Simulation summary

r²SCAN+rVV10 gives the (10-2) surface of Na3HgBi in P21/m a work function Φ of 2.47 eV.
DFT (r2SCAN) gives the (101) facet of Ca1 N2 Si2 Sr2 in P2$_{1}$/m, monoclinic a work function Φ of 2.76 eV.
DFT (r2SCAN) predicts that the (211) facet of Co2 Ga1 Ru1 in Fm$\bar{3}$m, cubic has a work function Φ of 4.39 eV.
DFT (r2SCAN) predicts that the (0001) surface of Sn2Te5 in R-3m has a work function Φ of 4.89 eV.
DFT (r2SCAN) predicts that the (10$\bar{1}$) facet of Hf4 N1 O1 in P2$_{1}$/c, monoclinic has a work function Φ of 3.80 eV.
DFT (r2SCAN) gives the (10$\bar{1}$7) facet of C1 Pb1 Th2 in R$\bar{3}$m, rhombohedral a work function Φ of 3.16 eV.
DFT (r2SCAN) predicts that the (01$\bar{1}$2) facet of Ge3 Ir2 in R$\bar{3}$c, rhombohedral has a work function Φ of 4.48 eV.
r²SCAN+rVV10 predicts that the (0001) facet of Cu4 K1 Sb2 in R$\bar{3}$m, rhombohedral has a work function Φ of 1.59 eV.
DFT (r2SCAN) gives the (101) facet of Cr8 V1 in I4/mmm, tetragonal a work function Φ of 3.68 eV.
DFT (r2SCAN) gives the (210) surface of ScOsB2 in Pnma a work function Φ of 4.50 eV.
r²SCAN+rVV10 gives the (213) facet of Os1 Ru2 V5 in I4/mmm, tetragonal a work function Φ of 4.17 eV.
DFT (r2SCAN) predicts that the (130) facet of Nb3 Si1 in I$\bar{4}$, tetragonal has a work function Φ of 4.09 eV.
r²SCAN+rVV10 predicts that the (112) facet of Ni2 Sb2 Sm1 in P4/nmm, tetragonal (nonmagnetic calculation) has a work function Φ of 4.22 eV.
DFT (r2SCAN) predicts that the (011) facet of Fe1 Pa1 Sc2 in Cmcm, orthorhombic (nonmagnetic calculation) has a work function Φ of 3.82 eV.
DFT (r2SCAN) predicts that the (110) facet of tetragonal tungsten bronze Ba$_{3}$Nb$_{5}$O$_{15}$ has a work function Φ of 2.40 eV.
DFT (r2SCAN) gives the (10$\bar{1}$2) facet of zirconium thallium carbide MAX phase a work function Φ of 3.21 eV.
DFT (r2SCAN) gives the (211) facet of Au3 Ga4 Sr1 in P4/mmm, tetragonal a work function Φ of 3.63 eV.
DFT (r2SCAN) predicts that the (3$\bar{2}$$\bar{1}$2) facet of Ag6 In1 in R$\bar{3}$, rhombohedral has a work function Φ of 4.28 eV.
DFT (r2SCAN) gives the (001) facet of Sb1 Sc5 Te4 in I4/m, tetragonal a work function Φ of 3.19 eV.
DFT (r2SCAN) predicts that the (110) facet of Sb2 Si1 Ti1 Zr4 in I4/mcm, tetragonal has a work function Φ of 3.98 eV.
DFT (r2SCAN) predicts that the (110) facet of nickel (Ni) in Fm$\bar{3}$m, cubic has a work function Φ of 4.48 eV. Experiment gives it a work function of 5.04 eV (fcc, single crystal, (110) face, photoemission).
DFT (r2SCAN) gives the (116) facet of Nb1 Pd7 in I4/mmm, tetragonal a work function Φ of 4.86 eV.
DFT (r2SCAN) predicts that the (114) surface of In4PbBi3 in I4/mcm has a work function Φ of 4.13 eV.
DFT (r2SCAN) gives the (100) facet of B19 MoPt a work function Φ of 5.10 eV.